Computed values

r²SCAN+rVV10 predicts that calcium fluoride (111) on strontium yttrium oxide (001) has a separation work of 1.05 J m⁻², a minimum distance across the interface d$_{min}$ of 2.22 Å and an interface dipole of -0.215 eV.
r²SCAN+rVV10 gives SrPd$_2$(110) on rhombohedral lanthanum aluminate (10$\bar{1}$4) (remark: this method failed a lab check: work of separation) a separation work of 1.48 J m⁻².
r²SCAN+rVV10 predicts that Fe(110) on V2C(110) (ζ-Fe2N structure) has an ideal work of separation (W$_{sep}$) of 4.22 J m⁻², a W$_{adh}$ (upper limit 2 × metal surface energy) of 4.22 J m⁻², a Young–Dupré contact angle of 60.8 degrees and a metal–substrate distance of 1.55 Å.
r²SCAN+rVV10 gives molybdenum trioxide (100) on mercuric fluoride (110) a separation work of 0.242 J m⁻², a minimum distance across the interface d$_{min}$ of 2.67 Å and an interface dipole of -0.376 eV.
r²SCAN+rVV10 gives molybdenum(110) on hafnium digermanide (010) a separation work of 4.33 J m⁻², a minimum distance across the interface d$_{min}$ of 2.57 Å and a work function difference (Mo minus HfGe$_2$) of 0.825 eV.
r²SCAN+rVV10 gives zinc telluride (110) on hexagonal cadmium sulfide (11$\bar{2}$0), lattice match 2 a separation work of 0.320 J m⁻², a minimum distance across the interface d$_{min}$ of 2.32 Å and an interface dipole of -0.161 eV.
r²SCAN+rVV10 gives indium antimonide (110) on lead telluride (110), lattice match 2 a separation work of 0.797 J m⁻², a minimum distance across the interface d$_{min}$ of 2.91 Å and an interface dipole of 0.210 eV.
r²SCAN+rVV10 gives lead sulfide (100) on strontium hydride (011) a separation work of 0.640 J m⁻², a minimum distance across the interface d$_{min}$ of 2.28 Å and an interface dipole of 0.634 eV.